Calculated properties

* bixbyite In2O3 (Ia-3), Te on O's site, charge +1, spin 1/2, about C1 symmetry, nucleus: O with 4 In at 2.14 to 2.28 Å, 3.36 Å from the atom with the most spin: HSE06 (remark: this charge is never the stable one) isotropic ¹⁷O HFCC -46.3 MHz, A_dip(¹⁷O) (A∥ = A_iso + 2A_dip) -8.73 MHz, ¹⁷O quadrupolar coupling constant CQ -2.15 MHz, nuclear quadrupole coupling asymmetry η 0.54, net spin within the atom's Voronoi cell 0.060 electrons, spin-up minus spin-down s occupation in the atom's PAW sphere 0.006 electrons
* bare Al(111), band of the rock of CH3 bonded to N (mixed with the umbrella of CH3 bonded to Si; the highest in wavenumber of 3 such; one mode per cell) at the reacting site after the step SiMe3* → SiMe2* + Me* (earlier: SiMe3(NMe2) dissociates at its bond to NMe2), 1.1 nm² cell: PBEsol (remark: such values missed their lab check in r2SCAN+rVV10; the product may have lower forms) band position (harmonic approximation) 1178 cm^-1
* SiCl2F* → SiCl2* + F* on the Si/Ti-terminated C54-TiSi2(131) surface (lattice parameters a < b < c): harmonic transition-state theory on optB88-vdW//rev-vdW-DF2 (remark: the same calculation in rev-vdW-DF2 missed its lab check on barriers; no saddle, as the path falls straight to the products; further bonds break past the saddle) log10 k_fwd (s⁻¹) at 200 °C 10.7, log10 k_fwd (s⁻¹) at 300 °C 11.0, log10 k_fwd (s⁻¹) at 400 °C 11.3, base-10 logarithm of the per-site reverse rate constant in s⁻¹ at 300 °C and unit coverages 4.0
* In-Zn-O in the amorphous phase (In:Zn at. ratio 5:1), O atom (of a hydroxyl; neighbours In at 2.26 Å (which has 6 O), In at 2.32 Å (5 O), In at 2.41 Å (6 O); H at 0.990 Å; 0.99 Å from the defect) at interstitial H (charge +1; as a hydroxyl; nearest metals In at 2.6 Å, In at 2.7 Å, In at 2.9 Å, In at 3.0 Å and In at 3.2 Å), 1 eV broadening, energy scale calibrated to ZnO's measured peak: r2SCAN with a full core hole (remark: such values missed their lab check; a learned potential made the glass) O K-edge absorption threshold (taken at a cross-section of 0.25 Mb) 532.88 eV, O K-edge XAS centroid (528–548 eV) 539.04 eV, photon energy of the 1st of 3 absorption maxima at the oxygen K edge 534.7 eV, energy position of oxygen K-edge XANES peak 2 of 3 536.6 eV, photon energy at the 3rd of 3 O K-edge absorption maxima 539.2 eV